First-principles data

Rb2Ag2TiSe4 (space group C222) by PBEsol+DMFT → largest long-lived d-shell local moment in the paramagnetic state 0.026 μB, maximum equal-time d-shell moment 1.513 μB